Calculated properties

crystal, case, theory, remark, d_avg of the bonds involved in the stretching mode [Å]
Q³ α-cristobalite SiO2(101) surface (4.9 SiOH nm⁻²), "band of the antisymmetric C-H stretch of CH3 bonded to N (the higher in wavenumber of 2 such; 4 modes per cell) at the reacting site after the step O-SiMe3* + SiH(NMe2)3 → O-SiH(NMe2)2* + SiMe3(NMe2) (earlier: SiMe3(NMe2) binds at O-H and loses NMe2 as HNMe2), simulation cell of 1.6 nm²", DFT-PBEsol, the product may have lower forms, 1.103